formula, symmetry, case, method, mean separation of the defect's nitrogen atom from 2 neighbouring nitrogen atoms [Å], mean B–N distance (defect B to 3 N neighbours) [Å]
wurtzite GaN, P63mc, "B on Ga's site next to interstitial N, charge +2, Cs symmetry", HSE06 at r2SCAN's lattice, 1.388, 1.460